DFT results

Mg2HgZn2S5 (space group I-4m2) | DFT (r2SCAN) | phonon MFP at 50% of cumulative κL at 300 K from the Boltzmann transport equation with r2SCAN 12.2 nm | Tr(κL)/3 of the isotopically pure material at 300 K (BTE, r2SCAN functional) 3.19 W/mK | r2SCAN BTE 4ph share of heat-carrying phonon scattering at T = 300 K 22.0 %
Sc3HfO (space group P4/mmm) | r2SCAN+rVV10 | bulk modulus B0 94 GPa
CaGeF6 (space group R-3) | a thermal average over PBEsol's bands (fitted to HSE06's, with spin-orbit coupling) | m*h,cond (HSE06 bands) 40.079 m_e
Sr7Ag3 (space group P63mc) | DFT (r2SCAN) | average volume per atom 41 Å^3/atom
SnSiSe3 (space group C2/m) | a photodiode's simulation (drift-diffusion, with HSE06's gap and carriers and r2SCAN+rVV10's spectrum) (remark: for evenly absorbed light, since the calculation absorbs none) | PD bandwidth 5.73 GHz | saturation photocurrent density 1745.3 A/cm²
1T-platinum ditelluride | r2SCAN+D4 | free-carrier plasma frequency along the direction where it is highest 4.03 eV | resistivity–mean free path product 20.6 10⁻¹⁶ Ω m² | best-axis ρλ product 20.1 10⁻¹⁶ Ω m² | (ρλ)_max (worst axis) 20.8 10⁻¹⁶ Ω m²
CaLaCoNbO6 (space group Pc) | hybrid DFT (HSE06) (remark: without scattering by spins) | BTE-calculated a-axis lattice thermal conductivity κL at T = 300 K at the HSE06 level 2.92 W/mK | κL along b at 300 K (BTE, HSE06) 2.44 W/mK | component of the lattice thermal conductivity tensor along c at 300 K (DFT-HSE06, BTE) 2.86 W/mK | Tr(κL)/3 of the isotope-pure crystal at 300 K from the phonon Boltzmann equation with HSE06 2.75 W/mK | maximum directional lattice thermal conductivity κ_lat at T = 300 K (BTE with HSE06 force constants) 2.93 W/mK
Bi2Sn3Te6 (space group R-3m) | HSE06+D3 | relative contribution of four-phonon processes to the scattering of heat-carrying modes at 300 K, from the Boltzmann transport equation with HSE06 10.8 % | Λ50 at 300 K (phonon BTE, HSE06) 15.0 nm | κL enhancement of the isotopically pure crystal over natural abundance at 300 K in HSE06 0.64 %
Ti2ZnN MAX phase | DFT (r2SCAN) | phonon-limited resistivity at 300 K along the most conductive direction (r2SCAN, with any spin-orbit correction) 28.37 μΩ·cm
CdZn2O3 (space group Cc) | phonons at Γ and the response to a field (r2SCAN+rVV10) | static dielectric constant used in AMSET 10.6 | effective polar-mode energy Epo 63 meV
Ag2ZnSiO4 (space group Pc) | DFT (r2SCAN) | ρ 5.96 g cm⁻³ | signed distance to the hull of all other phases (positive above) 15 meV/atom | cohesive energy (E_coh) 4.49 eV per atom
NaV2O4 (space group Pmmn) | hybrid DFT (HSE06) (remark: the magnetic order is undecided) | net magnetization 0.4 Bohr magnetons per atom
Ba2CdS3 (space group Pnma) | r2SCAN+rVV10 | net magnetization 0.0 Bohr magnetons per atom
NaPt5Be4 (space group Pmmm) | DFT (r2SCAN) | ΔHf -0.4 eV per atom
CdGa4As4S (space group R3m), temperature: 300, mass of: Cd, mass: 69.2 | Boltzmann equation in r2SCAN+rVV10, with Cd's mass set to 69.2 | share of κ_lat due to interband phonon tunnelling at 300 K (r2SCAN, Boltzmann equation, mass substitution on one element) 0.72 % | four-phonon contribution to the total scattering rate of heat-carrying phonons at 300 K with one element's mass modified (BTE, r2SCAN) 14.1 % | Λ50 at 300 K (phonon BTE, r2SCAN, mass of one element changed) 137.4 nm | r2SCAN phonon thermal conductivity in the a direction at 300 K from Boltzmann transport theory with one element's mass artificially altered 22.44 W/mK | r2SCAN lattice thermal conductivity κ_lat in the b direction at 300 K from the Boltzmann transport equation with one element's mass altered 22.44 W/mK | κL along c at 300 K (r2SCAN BTE, mass of one atomic species changed) 13.01 W/mK
In5PbSb3Te (space group P1) | r2SCAN+rVV10 | ΔHf -0.2 eV per atom